cubic Au3 S4 Ti1 Tl1 (#215)
functional: PET-OMat-S (machine-learned potential)
Poisson's ratio ν_H in the Hill approximation: 0.400
longitudinal sound velocity v_l (polycrystalline): 2.843 km s⁻¹
isotropic aggregate V_S: 1.163 km s⁻¹
Debye characteristic temperature from elastic data: 133.0 K

pyrite-type RuS2 (#205), at 9 GPa
functional: r2SCAN
Poisson's ratio ν_H in the Hill approximation: 0.236
longitudinal sound velocity v_l (polycrystalline): 8.070 km s⁻¹
isotropic aggregate V_S: 4.743 km s⁻¹
Debye characteristic temperature from elastic data: 645.9 K

monoclinic Mo1 Ni1 Si2 (#8)
functional: PBEsol
Poisson's ratio ν_H in the Hill approximation: 0.341
longitudinal sound velocity v_l (polycrystalline): 6.623 km s⁻¹
isotropic aggregate V_S: 3.253 km s⁻¹
Debye characteristic temperature from elastic data: 466.7 K

orthorhombic Al2 La1 Y1 (#38)
functional: PBEsol
Poisson's ratio ν_H in the Hill approximation: 0.307
longitudinal sound velocity v_l (polycrystalline): 4.364 km s⁻¹
isotropic aggregate V_S: 2.302 km s⁻¹
Debye characteristic temperature from elastic data: 256.5 K

cubic O4 Zn2 Zr1 (#227)
functional: PBEsol
Poisson's ratio ν_H in the Hill approximation: 0.381
longitudinal sound velocity v_l (polycrystalline): 6.240 km s⁻¹
isotropic aggregate V_S: 2.738 km s⁻¹
Debye characteristic temperature from elastic data: 405.7 K

cubic Al1 Co1 Mo1 W1 (#216)
functional: HSE06
Poisson's ratio ν_H in the Hill approximation: 0.282
longitudinal sound velocity v_l (polycrystalline): 6.101 km s⁻¹
isotropic aggregate V_S: 3.359 km s⁻¹
Debye characteristic temperature from elastic data: 464.5 K

cubic As1 Nb1 Ru1 (#216)
functional: PBEsol
Poisson's ratio ν_H in the Hill approximation: 0.341
longitudinal sound velocity v_l (polycrystalline): 5.839 km s⁻¹
isotropic aggregate V_S: 2.865 km s⁻¹
Debye characteristic temperature from elastic data: 371.6 K

cubic Ir1 Mg1 Pt1 Sc1 (#216)
functional: r2SCAN
Poisson's ratio ν_H in the Hill approximation: 0.391

cubic Al1 Mo1 (#227)
functional: r2SCAN
Poisson's ratio ν_H in the Hill approximation: 0.351
longitudinal sound velocity v_l (polycrystalline): 6.440 km s⁻¹
isotropic aggregate V_S: 3.088 km s⁻¹
Debye characteristic temperature from elastic data: 420.2 K

cubic O1 Sc1 Y3 (#221)
functional: WC
Poisson's ratio ν_H in the Hill approximation: 0.304

vacancy-ordered double perovskite Cs2GeCl6 (Fm-3m)
functional: PBEsol
Poisson's ratio ν_H in the Hill approximation: 0.272
longitudinal sound velocity v_l (polycrystalline): 2.411 km s⁻¹
isotropic aggregate V_S: 1.349 km s⁻¹
Debye characteristic temperature from elastic data: 144.6 K

cubic In1 Ni2 (#227)
functional: LDA
Poisson's ratio ν_H in the Hill approximation: 0.409
longitudinal sound velocity v_l (polycrystalline): 4.718 km s⁻¹
isotropic aggregate V_S: 1.852 km s⁻¹
Debye characteristic temperature from elastic data: 265.6 K

orthorhombic Cs1 Ni1 O2 Rb1 (#63)
functional: PBEsol
Poisson's ratio ν_H in the Hill approximation: 0.318
longitudinal sound velocity v_l (polycrystalline): 3.085 km s⁻¹
isotropic aggregate V_S: 1.595 km s⁻¹
Debye characteristic temperature from elastic data: 184.9 K

cubic Ga6 O12 Sr4 Te1 (#217)
functional: LC-ωPBE
Poisson's ratio ν_H in the Hill approximation: 0.367
longitudinal sound velocity v_l (polycrystalline): 5.354 km s⁻¹
isotropic aggregate V_S: 2.456 km s⁻¹
Debye characteristic temperature from elastic data: 307.6 K

cubic Ba1 Pd1 Y3 (#221)
functional: PBEsol
Poisson's ratio ν_H in the Hill approximation: 0.302
longitudinal sound velocity v_l (polycrystalline): 3.811 km s⁻¹
isotropic aggregate V_S: 2.029 km s⁻¹
Debye characteristic temperature from elastic data: 208.7 K

tetragonal Au1 Ru2 Sc3 (#123)
functional: PBEsol
Poisson's ratio ν_H in the Hill approximation: 0.313
longitudinal sound velocity v_l (polycrystalline): 5.070 km s⁻¹
isotropic aggregate V_S: 2.647 km s⁻¹
Debye characteristic temperature from elastic data: 344.5 K

cubic H2 Sr1 (#225)
functional: PET-OMAD-S (machine-learned potential)
Poisson's ratio ν_H in the Hill approximation: 0.245
longitudinal sound velocity v_l (polycrystalline): 4.646 km s⁻¹
isotropic aggregate V_S: 2.701 km s⁻¹
Debye characteristic temperature from elastic data: 353.1 K

orthorhombic Cd1 Sn1 Zn1 Zr1 (#47)
functional: PBEsol
Poisson's ratio ν_H in the Hill approximation: 0.276
longitudinal sound velocity v_l (polycrystalline): 4.468 km s⁻¹
isotropic aggregate V_S: 2.484 km s⁻¹
Debye characteristic temperature from elastic data: 307.0 K

orthorhombic Ag2 Cu1 In1 (#44)
functional: PBEsol
Poisson's ratio ν_H in the Hill approximation: 0.403
longitudinal sound velocity v_l (polycrystalline): 3.797 km s⁻¹
isotropic aggregate V_S: 1.534 km s⁻¹
Debye characteristic temperature from elastic data: 203.5 K

cubic Te1 W3 (#223)
functional: PBEsol
Poisson's ratio ν_H in the Hill approximation: 0.362
longitudinal sound velocity v_l (polycrystalline): 4.553 km s⁻¹
isotropic aggregate V_S: 2.116 km s⁻¹
Debye characteristic temperature from elastic data: 277.2 K

orthorhombic Ir1 Mo1 Rh1 V1 (#47)
functional: PBEsol
Poisson's ratio ν_H in the Hill approximation: 0.287
longitudinal sound velocity v_l (polycrystalline): 6.128 km s⁻¹
isotropic aggregate V_S: 3.351 km s⁻¹
Debye characteristic temperature from elastic data: 463.0 K

cubic Ir1 W3 (#223)
functional: r2SCAN
Poisson's ratio ν_H in the Hill approximation: 0.313
longitudinal sound velocity v_l (polycrystalline): 5.156 km s⁻¹
isotropic aggregate V_S: 2.691 km s⁻¹
Debye characteristic temperature from elastic data: 358.6 K

cubic Pt7 Zr1 (#225)
functional: PBEsol
Poisson's ratio ν_H in the Hill approximation: 0.364
longitudinal sound velocity v_l (polycrystalline): 4.351 km s⁻¹
isotropic aggregate V_S: 2.009 km s⁻¹
Debye characteristic temperature from elastic data: 270.2 K

A15 Nb3Pt (Pm-3n)
functional: PBEsol
Poisson's ratio ν_H in the Hill approximation: 0.325
longitudinal sound velocity v_l (polycrystalline): 5.429 km s⁻¹
isotropic aggregate V_S: 2.767 km s⁻¹
Debye characteristic temperature from elastic data: 360.1 K

Hf3SnH (Pm-3m)
functional: BEEF-vdW
Poisson's ratio ν_H in the Hill approximation: 0.361

cubic Cr1 Ru4 V3 (#229)
functional: PBEsol
Poisson's ratio ν_H in the Hill approximation: 0.331
longitudinal sound velocity v_l (polycrystalline): 6.455 km s⁻¹
isotropic aggregate V_S: 3.248 km s⁻¹
Debye characteristic temperature from elastic data: 460.2 K

orthorhombic Pt1 Rh1 Ru1 W1 (#47)
functional: PBEsol
Poisson's ratio ν_H in the Hill approximation: 0.268
longitudinal sound velocity v_l (polycrystalline): 5.790 km s⁻¹
isotropic aggregate V_S: 3.262 km s⁻¹
Debye characteristic temperature from elastic data: 445.9 K

cubic Cl6 Fr2 K1 Y1 (#225)
functional: PBEsol
Poisson's ratio ν_H in the Hill approximation: 0.322
longitudinal sound velocity v_l (polycrystalline): 2.708 km s⁻¹
isotropic aggregate V_S: 1.389 km s⁻¹
Debye characteristic temperature from elastic data: 142.5 K

AlAsO4 (F-43m)
functional: PBEsol
Poisson's ratio ν_H in the Hill approximation: 0.372
longitudinal sound velocity v_l (polycrystalline): 8.121 km s⁻¹
isotropic aggregate V_S: 3.662 km s⁻¹
Debye characteristic temperature from elastic data: 449.3 K

cubic Al4 Cd1 Mg1 O8 (#216)
functional: PBEsol
Poisson's ratio ν_H in the Hill approximation: 0.312
longitudinal sound velocity v_l (polycrystalline): 8.190 km s⁻¹
isotropic aggregate V_S: 4.278 km s⁻¹
Debye characteristic temperature from elastic data: 660.4 K

cubic Au1 Nb6 Rh1 (#200)
functional: HSE06
Poisson's ratio ν_H in the Hill approximation: 0.316
longitudinal sound velocity v_l (polycrystalline): 5.662 km s⁻¹
isotropic aggregate V_S: 2.939 km s⁻¹
Debye characteristic temperature from elastic data: 379.6 K

cubic Au1 Be1 Li1 Zr1 (#216)
functional: PBEsol
Poisson's ratio ν_H in the Hill approximation: 0.324
longitudinal sound velocity v_l (polycrystalline): 4.667 km s⁻¹
isotropic aggregate V_S: 2.382 km s⁻¹
Debye characteristic temperature from elastic data: 322.4 K